ordered Hf0.5Zr0.5 (P-6m2, hexagonal), spin-orbit: if heavy by the Boltzmann equation for a metal (r²SCAN, scaled by Ziman's formula, with PBEsol's spin-orbit correction) => phonon-limited resistivity at 77 K by Ziman's formula in r2SCAN, with any correction for spin-orbit coupling 7.36 μΩ cm
Ac2Cu (C2/m, monoclinic) by the Boltzmann equation for a metal (r²SCAN, scaled by Ziman's formula, with PBEsol's spin-orbit correction) => phonon-limited resistivity at 77 K by Ziman's formula in r2SCAN, with any correction for spin-orbit coupling 31.31 μΩ cm
Hf2ZrSnN (Cmcm) by the Boltzmann equation for a metal (r²SCAN, scaled by Ziman's formula, with PBEsol's spin-orbit correction) => phonon-limited resistivity at 77 K by Ziman's formula in r2SCAN, with any correction for spin-orbit coupling 7.55 μΩ cm
Ta2W3Re2 (I4/mmm, tetragonal), spin-orbit: if heavy by the Boltzmann equation for a metal (r²SCAN, scaled by Ziman's formula, with PBEsol's spin-orbit correction) => phonon-limited resistivity at 77 K by Ziman's formula in r2SCAN, with any correction for spin-orbit coupling 3.81 μΩ cm
Sc5OsZn4 (P4/mmm) by the Boltzmann equation for a metal (r²SCAN, scaled by Ziman's formula, with PBEsol's spin-orbit correction) => phonon-limited resistivity at 77 K by Ziman's formula in r2SCAN, with any correction for spin-orbit coupling 4.09 μΩ cm
Hf6CoAl2 (P-62m) by the Boltzmann equation for a metal (r²SCAN, scaled by Ziman's formula, with PBEsol's spin-orbit correction) => phonon-limited resistivity at 77 K by Ziman's formula in r2SCAN, with any correction for spin-orbit coupling 18.69 μΩ cm
rock-salt HfC by the Boltzmann equation for a metal (r²SCAN, scaled by Ziman's formula, with PBEsol's spin-orbit correction) => phonon-limited resistivity at 77 K by Ziman's formula in r2SCAN, with any correction for spin-orbit coupling 1.09 μΩ cm
Ba2Ag2Sn (Immm, orthorhombic), spin-orbit: if heavy by the Boltzmann equation for a metal (r²SCAN, scaled by Ziman's formula, with PBEsol's spin-orbit correction) => phonon-limited resistivity at 77 K by Ziman's formula in r2SCAN, with any correction for spin-orbit coupling 12.09 μΩ cm
HfNb2C2 (R-3m), spin-orbit: if heavy by the Boltzmann equation for a metal (r²SCAN, scaled by Ziman's formula, with PBEsol's spin-orbit correction) => phonon-limited resistivity at 77 K by Ziman's formula in r2SCAN, with any correction for spin-orbit coupling 1.63 μΩ cm
Nb2Sn (I4/mmm, tetragonal) by the Boltzmann equation for a metal (r²SCAN, scaled by Ziman's formula, with PBEsol's spin-orbit correction) => phonon-limited resistivity at 77 K by Ziman's formula in r2SCAN, with any correction for spin-orbit coupling 3.14 μΩ cm
HfRhGe (P-62m, hexagonal) by the Boltzmann equation for a metal (r²SCAN, scaled by Ziman's formula, with PBEsol's spin-orbit correction) => phonon-limited resistivity at 77 K by Ziman's formula in r2SCAN, with any correction for spin-orbit coupling 20.98 μΩ cm
C40 TaSi2 by the Boltzmann equation for a metal (r²SCAN, scaled by Ziman's formula, with PBEsol's spin-orbit correction) => phonon-limited resistivity at 77 K by Ziman's formula in r2SCAN, with any correction for spin-orbit coupling 3.42 μΩ cm